Calculated properties

Task: estimate the DFT (r2SCAN) result for Na3HCl2 [P-3m1].
Answer: computed bandgap 4.75 eV

Q: What does HSE03 give for Ta2RuAlN2 [No. 129]?
A: The computed bandgap is 0.00 eV.

Task: estimate the DFT (r2SCAN) result for Ba2ZrPtO6 [No. 225].
Answer: computed bandgap 2.01 eV

Task: estimate the TASK result for YSbSe4 [P-1] (at 0.5 GPa).
Answer: computed bandgap 1.37 eV

Q: What does hybrid DFT (HSE06) give for ZrScV10 [No. 12]?
A: The computed bandgap is 0.00 eV.

Q: What does hybrid DFT (HSE06) give for In2Ga2P3Bi [Cmm2]?
A: The computed bandgap is 0.25 eV.

Task: estimate the hybrid DFT (HSE06) result for Ta2Rh [I4/mcm] (on the lattice of Ta2Co).
Answer: computed bandgap 0.00 eV

Task: estimate the DFT (r2SCAN) result for ZrTiClF5 [No. 107] (remark: not the ground state).
Answer: computed bandgap 0.26 eV

Q: What does hybrid DFT (HSE06) give for Sr2CaSnTeSe3 [No. 6]?
A: The computed bandgap is 2.35 eV.

Q: What does TASK give for Cu2ZnBr4 [P-42m] (at 3 GPa)?
A: The computed bandgap is 2.43 eV.

Task: estimate the hybrid DFT (HSE06) result for Pd2AuSn2 [C2/m].
Answer: computed bandgap 0.00 eV

Q: What does hybrid DFT (HSE06) give for Cs2AuCdI [No. 129] (P = 8 GPa)?
A: The computed bandgap is 0.00 eV.

Q: What does DFT (r2SCAN) give for LaAgO [No. 129]?
A: The computed bandgap is 0.00 eV.

Q: What does rSCAN give for Ta2ZrC3 [No. 71]?
A: The computed bandgap is 0.00 eV.

Q: What does DFT (r2SCAN) give for BaAlInSe2Te2 [Ama2]?
A: The computed bandgap is 2.11 eV.

Q: What does SG4 give for TaCo2Cu [No. 123]?
A: The computed bandgap is 0.00 eV.

Task: estimate the RS-DDH+SOC result for Ba4TeSe3 [No. 166].
Answer: computed bandgap 2.62 eV

Q: What does HISS give for In5PAs2Sb2 [C2/m] (+6.75% shear strain between [001] and [010])?
A: The computed bandgap is 0.00 eV.

Q: What does hybrid DFT (HSE06) give for Co2NiSi3P6 [No. 5] (remark: doubtful)?
A: The computed bandgap is 0.29 eV.

Q: What does DFT (LDA) give for ScB3As4 [No. 115]?
A: The computed bandgap is 0.00 eV.

Q: What does HSE06+D3(BJ) give for VOCl2Br [No. 12] (cell parameters taken from TaOCl2Br)?
A: The computed bandgap is 1.84 eV.

Q: What does HSE06+D3(BJ) give for AlIn3Se8 [No. 8]?
A: The computed bandgap is 1.05 eV.

Task: estimate the TPSS result for Sr2Ca2Mg2AsP3 [Cm] (+2.25% shear strain between [001] and [010]).
Answer: computed bandgap 1.15 eV

Q: What does r2SCANh give for SrGaAlS4 [No. 125]?
A: The computed bandgap is 4.34 eV.